Computed values

At the PBEsol + Landauer transport level, Cu at the Σ3 (112)[1-10] symmetric tilt grain boundary (coherent twin) in bcc W (on W sites, solute coverage 8.13 atoms/nm²) (remark: the same calculation in r2SCAN missed its lab check on pure metals' clean boundaries; the functionals differ widely on the added resistance; may not be converged) shows a specific resistance added to the clean boundary's of 0.182 fΩ m², a specific resistance of 1.15 fΩ m², a mean electron reflection probability of 51.3 % and a Landauer conductance per area of 0.4482 ×10¹⁵ S/m².